Task: estimate the DFT-r2SCAN result for pyr-iron(III) fluoride.
Answer: net magnetization 0.00 μ_B/atom

Task: estimate the DFT-r2SCAN result for orthorhombic Cs₂NiSb₂ in Pnma.
Answer: net magnetization 0.00 μ_B/atom

Q: What does r2SCAN+rVV10 give for TlMn3GaO8 in R-3m?
A: The net magnetization is 0.00 μ_B/atom.

Task: estimate the DFT-PBE result for orthorhombic Cs₂PbTe₂ in Cmc2₁.
Answer: net magnetization 0.00 μ_B/atom

Q: What does DFT-PBE give for TiV2B6 in P6/mmm?
A: The net magnetization is 0.00 μ_B/atom.

Q: What does r2SCAN+rVV10 give for cubic carbon monoxide (CO) in P2₁3?
A: The net magnetization is 0.00 μ_B/atom.

Task: estimate the DFT-PBE result for hexagonal MnRu in P6₃/mmc.
Answer: net magnetization 0.00 μ_B/atom

Task: estimate the DFT-r2SCAN result for monoclinic silicon nitride (Si₃N₄) in P2/m.
Answer: net magnetization 0.00 μ_B/atom